crystal  functional  remark  electron barrier height [eV]  hole barrier height [eV]
GaN (10-10) contacted by YIr  r²SCAN with HSE06 band edges  this method failed its lab check  0.65  2.50